DFT results

compound  symmetry  system  functional  remark  result  experiment
LiCo3O6  No. 12  -1% biaxial strain in the (001) plane  PBEsol  -  largest spin moment on one atom 0.542 μB; energy relative to the unstrained cell 2.820 meV/atom; mean in-plane stress, positive in tension -4.265 GPa  -
CdMnTe2  No. 156  on the lattice of CdZnTe2  HSE03  -  net moment 1.25 μB/atom  -
Nb  No. 229  -  PBE  -  density 8.537 g/cm³; mean distance to the nearest neighbour 2.863 Å; lattice constant a 3.306 Å; mean distance from the Nb site to its 8 nearest neighbours 2.863 Å  density 8.57 g/cm³ (at STP), a = 3.3 Å (293 K, X-ray diffraction)
HfTiO4  P2/c  +1% uniaxial strain along [001], other dimensions held  PBE  doubtful  hole mass (harmonic mean over directions) 1.662 m_e  -